DFT results

compound	space group	case	functional	remark	result
SnSiGe2	P3m1	-	PBEsol	-	formation energy 0.11 eV/atom
AlInO₃	No. 161	-	MACE-MPA-0 (machine-learned potential)	without LO-TO splitting	highest zone-center phonon frequency 650 cm-1
ordered Sn₀.₁Ge₀.₇Si₀.₂	No. 160	+2.25% (0001) biaxial strain, out-of-plane dimension fixed	PBE	-	mean distance to the nearest neighbour 2.498 Å; shortest distance from Si to its first shell of neighbours 2.442 Å; longest distance from Si to its first shell of neighbours 2.528 Å
ordered Ge₀.₃₇₅Si₀.₆₂₅	No. 8	ε_biax = -1.5% in the (100) plane	PBE	-	computed band gap 0.29 eV